Computed values

Co(CO)₃(NO)(ads) on a-SiO₂, OH site density 4.1 /nm², 0.69 intact molecules per nm² by ωB97M-V//r²SCAN+rVV10 (remark: the same calculation in r2SCAN+rVV10 missed its lab check; one small patch, and a learned potential made the glass; the surface is metastable, as it has a lower form) => adsorption energy (negative if bound) -0.71 eV
AlCpI2 adsorbed on Al/Ir-terminated IrAl(110) by optB88-vdW//rev-vdW-DF2 (remark: the same calculation in rev-vdW-DF2 missed its lab check; some starts fell apart, so it may be short-lived) => adsorption energy E_ads (negative = bound) -3.42 eV, reaction energy to form it from solid aluminum and gaseous CH₄, HI and H₂ 0.26 eV
MeNH2 adsorbed on Si(111), with one H on each top Si atom, coverage 0.87 per nm², intact by RPBE-D3//r²SCAN+rVV10 (remark: not checked against measurements) => adsorption energy (negative if bound) -0.19 eV
Hf(NEtMe)4 adsorbed on bare α-Al2O3(0001), 0.73 intact molecules per nm² by ωB97M-V//r²SCAN+rVV10 (remark: not checked against measurements) => adsorption energy (negative if bound) -6.41 eV
hydroxylated monoclinic HfO₂(-111) with 2.3 terminal OH, 2.3 bridging OH and 2.3 H₂O per nm², with XeF₂ adsorbed, 0.76 intact molecules per nm² by ωB97M-V//r²SCAN+rVV10 (remark: not checked against measurements; at best metastable, as a reacted form is lower in r2SCAN+rVV10) => adsorption energy (negative if bound) -0.59 eV
CH3NH2 adsorbed on N-terminated ε-TaN(10-11) by r²SCAN+rVV10//rev-vdW-DF2 (remark: the same calculation in rev-vdW-DF2 missed its lab check) => adsorption energy E_ads (negative = bound) -2.04 eV, formation energy taking CH₄(g), NH₃(g) and H₂(g) as reference states -0.89 eV
surface-bound SiCl₄ on silicon-terminated tetragonal WSi₂(112) by rev-vdW-DF2 (remark: this method missed its lab check) => adsorption energy E_ads (negative = bound) -0.41 eV, formation energy taking HCl(g), SiH₄(g) and H₂(g) as reference states -3.57 eV
O₂(ads) on Ru(0001) with an initial EtCp coverage of 1.9 per nm², lateral cell area: 1.59 nm² by rev-vdW-DF2 (remark: this method missed its lab check on clean surfaces; an adsorbed state may be short-lived) => adsorption energy E_ads (negative = bound) -2.55 eV
HfBr4 adsorbed on bare Cu(111), coverage 1.14 per nm², intact by vdW-DF2 (remark: the same calculation in r2SCAN+rVV10 missed its lab check) => adsorption energy (negative if bound) -0.30 eV
trifluoroacetylacetone (enol) adsorbed on β-Si3N4(0001) with 6.0 NH2 and 6.0 NH per nm², 0.67 intact molecules per nm² by ωB97M-V//r²SCAN+rVV10 (remark: not checked against measurements; at best metastable, as a reacted form is lower in r2SCAN+rVV10) => adsorption energy (negative if bound) -0.60 eV
Ni(Me-amd)2 adsorbed on Ni/Si-terminated NiSi(111) precovered with 2.6 Si per nm², 1.54 nm² cell, Me-amd: N,N'-dimethylacetamidinate by optB88-vdW//rev-vdW-DF2 (remark: the same calculation in rev-vdW-DF2 missed its lab check on clean surfaces; the surface itself rearranges) => adsorption energy E_ads (negative = bound) -3.75 eV, change in adsorption energy relative to the clean surface (positive = weaker binding) 1.21 eV
NO/O-terminated TiN(111), O filling the next N layer, one in three O bearing H, 1.08 intact molecules per nm² by vdW-DF2 (remark: not checked against measurements; an idealized termination; a bond of the surface opens) => adsorption energy (negative if bound) -2.58 eV